crystal	symmetry	theory	result
Al9Co2Sc3	Immm	r²SCAN	maximum local magnetic moment 0.72 Bohr magnetons; magnetisation μ0M 0.00 T; absolute spin polarisation at the Fermi level 0.00 %; lowest energy among non-FM spin configurations, referenced to FM -11 meV per magnetic atom
CoBaTeO6	P312	r2SCAN+U	maximum local magnetic moment 0.96 Bohr magnetons; magnetisation μ0M 0.00 T; lowest energy among non-FM spin configurations, referenced to FM -1 meV per magnetic atom
Rh5Cr	Cmmm	r²SCAN	maximum local magnetic moment 2.60 Bohr magnetons; magnetisation μ0M 0.13 T; absolute spin polarisation at the Fermi level 25 %; lowest energy among non-FM spin configurations, referenced to FM 64 meV per magnetic atom
RuCoMn6	P4/mmm	r²SCAN	maximum local magnetic moment 3.64 Bohr magnetons; magnetisation μ0M 0.97 T; absolute spin polarisation at the Fermi level 24 %
Mn5Ba5O14	Ama2	r²SCAN	maximum local magnetic moment 3.00 Bohr magnetons; magnetisation μ0M 0.00 T; lowest energy among non-FM spin configurations, referenced to FM -83 meV per magnetic atom
Mn3VP4	Pm	r²SCAN	maximum local magnetic moment 2.73 Bohr magnetons; magnetisation μ0M 0.00 T; absolute spin polarisation at the Fermi level 0.00 %; lowest energy among non-FM spin configurations, referenced to FM -34 meV per magnetic atom
Y6MnBi2	P-62m	r²SCAN	maximum local magnetic moment 3.93 Bohr magnetons; magnetisation μ0M 0.06 T; absolute spin polarisation at the Fermi level 28 %; lowest energy among non-FM spin configurations, referenced to FM 122 meV per magnetic atom
VPtO4	Cmmm	r2SCAN+U	maximum local magnetic moment 0.84 Bohr magnetons; magnetisation μ0M 0.00 T; lowest energy among non-FM spin configurations, referenced to FM -17 meV per magnetic atom